Calculated properties

## gas-phase reaction AlMe2(SH) → AlMe2 + SH
a collision-limit estimate on r²SCAN-D4//PBE0-D3(BJ) results
remark: not checked against measurements
upper-bound log10 k(p→∞) at 200 °C, with k in s⁻¹: -26.6
upper-bound log10 k(p→∞) at 300 °C, with k in s⁻¹: -18.9
upper-bound log10 k(p→∞) at 400 °C, with k in s⁻¹: -13.6

## gas-phase reaction GeMe3(iPr) → GeMe3 + iPr
a collision-limit estimate on PBE0-D3(BJ) results
remark: not checked against measurements
upper-bound log10 k(p→∞) at 200 °C, with k in s⁻¹: -12.4
upper-bound log10 k(p→∞) at 300 °C, with k in s⁻¹: -6.8
upper-bound log10 k(p→∞) at 400 °C, with k in s⁻¹: -2.9

## gas-phase reaction InMe2(SiCl3) → InMe2 + SiCl3
a collision-limit estimate on PBE0-D3(BJ) results
remark: not checked against measurements
upper-bound log10 k(p→∞) at 200 °C, with k in s⁻¹: -10.8
upper-bound log10 k(p→∞) at 300 °C, with k in s⁻¹: -5.7
upper-bound log10 k(p→∞) at 400 °C, with k in s⁻¹: -2.1

## gas-phase reaction [MoOF4]2 → 2 MoOF4
a collision-limit estimate on ωB97M(2)//PBE0-D3(BJ) results
remark: not checked against measurements; at the collision or kT/h limit
upper-bound log10 k(p→∞) at 400 °C, with k in s⁻¹: 13.1

## gas-phase reaction GaH2Ph → GaH2 + Ph
a collision-limit estimate on ωB97M-V//PBE0-D3(BJ) results
remark: not checked against measurements
upper-bound log10 k(p→∞) at 200 °C, with k in s⁻¹: -21.8
upper-bound log10 k(p→∞) at 300 °C, with k in s⁻¹: -14.8
upper-bound log10 k(p→∞) at 400 °C, with k in s⁻¹: -9.9

## gas-phase reaction BMe(NH2)2 → BMe(NH2) + NH2
a collision-limit estimate on ωB97M-V//PBE0-D3(BJ) results
remark: not checked against measurements
upper-bound log10 k(p→∞) at 200 °C, with k in s⁻¹: -40.6
upper-bound log10 k(p→∞) at 300 °C, with k in s⁻¹: -30.2
upper-bound log10 k(p→∞) at 400 °C, with k in s⁻¹: -23.0

## gas-phase reaction Ti(SiCl3)Cl3 → TiCl3 + SiCl3
a collision-limit estimate on ωB97M-V//PBE0-D3(BJ) results
remark: not checked against measurements
upper-bound log10 k(p→∞) at 200 °C, with k in s⁻¹: 2.1
upper-bound log10 k(p→∞) at 300 °C, with k in s⁻¹: 5.2
upper-bound log10 k(p→∞) at 400 °C, with k in s⁻¹: 7.4

## gas-phase reaction W(OMe)6 → W(OMe)5 + OMe
a collision-limit estimate on ωB97M-V//PBE0-D3(BJ) results
remark: not checked against measurements
upper-bound log10 k(p→∞) at 200 °C, with k in s⁻¹: -13.3
upper-bound log10 k(p→∞) at 300 °C, with k in s⁻¹: -7.5
upper-bound log10 k(p→∞) at 400 °C, with k in s⁻¹: -3.4